SevenNet-l3i5+D3(BJ) (machine-learned potential) predicts that Ba2SrSn3O9 [P4/mmm] has a formation energy of -2.3 eV per atom.

r2SCAN meta-GGA gives ordered ScGa0.5Al0.5O3 [P-6m2] ((0001)-plane biaxial strain: -2.4%) a hole mass (harmonic mean over directions) of 1.324 m_e, an energy relative to the unstrained cell of 15.08 meV/atom and a mean in-plane stress, positive in tension of -9.545 GPa.

GGA-PBE predicts that ZrVN2 [P-3m1] has a net magnetic moment of 0.3 μB per atom.

GGA-PBEsol gives VCrSe2 [C2/m] ((001) biaxial strain, ε∥ = +2%, ε⊥ = 0) a density of states within about 0.4 eV of the Fermi level of 0.676 states/eV per atom and a largest spin moment on one atom of 3.731 μB.

GGA-PBEsol predicts that GaAl5N6 [R3] has a density of 3.764 g/cm³, a mean distance to the nearest neighbour of 1.895 Å, a lattice constant a of 5.410 Å, a lattice constant c of 15.07 Å and a mean distance from the Ga site to its 4 nearest neighbours of 1.945 Å.

PET-MAD-S 1.6 (machine-learned potential) gives In2GaAlSb4 [P3m1] (+2.4% biaxial strain in the (0001) plane) a lowest optical phonon at the zone centre (negative if imaginary) of 31.17 cm⁻¹.

GGA-PBE predicts that Cd4HfSnO8 [P2/m] has a formation energy of -1.7 eV per atom.

vdW-DF-cx gives In2CH2 [I-4m2] a formation energy of 0.7 eV per atom.

EAM (force field) gives NiAl6 [R-3m] a volume of 15 Å³ per atom.

GGA-PBEsol gives 2H-Si0.5Ge0.5 ((0001)-plane biaxial strain: +2%) (remark: doubtful: the gap is so narrow that the bands may be crossed or inverted) a calculated smallest direct gap of 0.061 eV.

GGA-PBEsol gives Ag6Al5GaO12 [P-31m] a volume of 11 Å³ per atom.

GGA-PBE gives TiGe3O8 [Immm] a volume of 10 Å³ per atom.

GGA-PBEsol predicts that smithsonite (ZnCO3) [R-3c] ((0001)-plane biaxial strain: -0.8%) has a hole mass (harmonic mean over directions) of 1.622 m_e, an energy relative to the unstrained cell of 1.096 meV/atom and a mean in-plane stress, positive in tension of -2.357 GPa.

GGA-PBEsol predicts that ordered SnS1.25Se0.75 [Cm] has a volume of 24 Å³ per atom.

GGA-PBEsol gives CaPbZr2O6 [P4mm] a volume of 14 Å³ per atom.

PET-OMat-S (machine-learned potential) predicts that a sheet of BiCl3 (-2.4% biaxial strain in its plane) has an energy relative to the unstrained cell of 3.754 meV/atom and a mean in-plane stress, positive in tension of -0.469 N/m.